Simulation summary

SnPbMg2Se2Te2 in P3m1, No. 156 (-2% biaxial strain in the (0001) plane) was studied in DFT (PBEsol), where its directional harmonic mean hole mass ⟨1/mh*⟩⁻¹ equals 0.524 m_e, its 50th-percentile optical transition energy equals 3.586 eV, its energy relative to the unstrained structure equals 5.525 meV/atom and its direction-averaged in-plane stress σip (positive for tension) equals -1.371 GPa.
MgB2O4 in I4/m was studied in LMBJ (remark: doubtful), where its directional harmonic mean hole mass ⟨1/mh*⟩⁻¹ equals 5.464 m_e.
Within mBEEF, CH7F5N6O2S in P-1, No. 2 (at 2 GPa) (remark: doubtful) is found to have a directional harmonic mean hole mass ⟨1/mh*⟩⁻¹ of 7.590 m_e.
Within TASK, ZnSiPSb in Cc (on the lattice of ZnSiPAs) is found to have a directional harmonic mean hole mass ⟨1/mh*⟩⁻¹ of 0.207 m_e.
NiCo2HfO6 in R3 (+2.4% biaxial strain in the (0001) plane, other dimensions held) was studied in HISS, where its directional harmonic mean hole mass ⟨1/mh*⟩⁻¹ equals 5.984 m_e and its largest on-site spin moment equals 1.760 Bohr magnetons.
Ag2CdSiS2Se2 in C2, No. 5 (+0.8% biaxial strain in the (001) plane) was studied in DFT (r2SCAN), where its directional harmonic mean hole mass ⟨1/mh*⟩⁻¹ equals 1.033 m_e, its 50th-percentile optical transition energy equals 5.462 eV, its energy relative to the unstrained structure equals 0.518 meV/atom and its direction-averaged in-plane stress σip (positive for tension) equals 0.478 GPa.
HgMg2S3 in P3m1, No. 156 was studied in DFT (r2SCAN), where its directional harmonic mean hole mass ⟨1/mh*⟩⁻¹ equals 0.456 m_e.
Within DFT (LDA), Ge3Si3N8 in R3 (+3% uniaxial strain along [0001]) (remark: doubtful) is found to have a directional harmonic mean hole mass ⟨1/mh*⟩⁻¹ of 1.284 m_e.